Q: What does r²SCAN give for the (100) surface of IrGa3 in P42/mnm (6.5 Å film) (remark: doubtful: it includes the strain energy of another functional's geometry)?
A: The surface energy σ is 1.59 J m-2.

Q: What does WC give for the (11-20) surface plane of ordered Ga0.5Al0.5N in R3m, #160 (9.5 Å film) (remark: doubtful: it includes the strain energy of another functional's geometry)?
A: The surface energy σ is 2.19 J m-2.

Task: estimate the EAM (force field) result for the (0001) surface plane of Mo4Ta in R-3m, #166 (4.6 Å film).
Answer: surface energy σ 2.68 J m-2

Q: What does WC give for the (110) surface plane of ordered W0.5Mo0.5Si2 in Cmme, #67 (3.9 Å film) (remark: doubtful: it includes the strain energy of another functional's geometry)?
A: The surface energy σ is 2.85 J m-2.

Q: What does MACE-MPA-0 (machine-learned potential) give for the (010) surface plane of ordered Li2Ge0.5Si0.5S3 in Cm, #8 (17.7 Å film)?
A: The surface energy σ is 0.27 J m-2.

Task: estimate the r²SCAN result for the (10-10) surface of Nb2AlC MAX phase in P63/mmc (13.5 Å film) (remark: doubtful: it includes the strain energy of another functional's geometry).
Answer: surface energy σ 2.98 J m-2

Q: What does SevenNet-0 (machine-learned potential) give for the (11-20) surface of AuAg in R-3m (7.3 Å film)?
A: The surface energy σ is 0.88 J m-2.

Task: estimate the SevenNet-0 (machine-learned potential) result for the (101) surface plane of CoMo in P4/mmm, #123 (8.5 Å film).
Answer: surface energy σ 2.32 J m-2